clean monoclinic HfO2(001) surface, surface Hf atom (bonded to 6 O, and to O of the adsorbate; 1.1 Å below the adsorbate-free surface's top heavy atom) beside intact adsorbed H2O, coverage 0.95 per nm²
functional: HSE06 ΔSCF on r2SCAN+rVV10 geometries
remark: its lab check passed, but had no case like this; the surface is metastable, as it has a lower form; at best metastable, as a reacted form is lower; less sure for a transition metal in a compound
core-level Hf 4f7/2 binding-energy shift (relative to the substrate's own line): 0.15 eV

OH- and NH-covered beta-phase Si3N4(0001) (6.0 and 6.0 per nm², respectively), Hf atom (in C11H24HfN3; bonded to 3 N and 5 C, and to O of the surface) of reacted HfCp(NMe2)3 (turned into C11H24HfN3 (with H from the slab, on O)), coverage 0.67 per nm²
functional: HSE06 ΔSCF on r2SCAN+rVV10 geometries
remark: not checked against measurements; the surface is metastable, as it has a lower form; other products may be lower; less sure for a transition metal in a compound
core-level Hf 4f7/2 binding-energy shift (relative to Hf bonded to 3 N and 5 C in gaseous HfCp(NMe2)3): 0.70 eV

AlN(10-10) (clean surface), Hf atom (in C9H17HfN2; bonded to 2 N and 5 C, and to 2 N of the surface) of reacted HfCp(NMe2)3 (split into C9H17HfN2 (on Al and N) and C2H6N (on Al)), coverage 0.59 per nm²
functional: r2SCAN ΔSCF on r2SCAN+rVV10 geometries
remark: not checked against measurements; other products may be lower; less sure, as electrons probably drifted into a level that the hole pulls down; less sure for a transition metal in a compound
core-level Hf 4f7/2 binding-energy shift (relative to Hf bonded to 3 N and 5 C in gaseous HfCp(NMe2)3): 1.19 eV
final-state (screening) part of the Hf 4f7/2 shift (relative to Hf bonded to 3 N and 5 C in gaseous HfCp(NMe2)3): -1.17 eV

clean (001) face of TiSi2 in the C54 structure, Hf atom (bonded to H, 3 N and C, and to 2 Si of the surface) of intact adsorbed HfCp(NMe2)3, coverage 0.64 per nm²
functional: PBEsol ΔSCF on r2SCAN+rVV10 geometries
remark: not checked against measurements; the thin slab distorts; the surface is metastable, as it has a lower form; partly dissociated, with a bond stretched by over 18%; at best metastable, as a reacted form is lower; less sure for a transition metal in a compound
core-level Hf 4f7/2 binding-energy shift (relative to Hf bonded to 3 N and 5 C in gaseous HfCp(NMe2)3, after adding the adsorbate-free surface's work function): -1.27 eV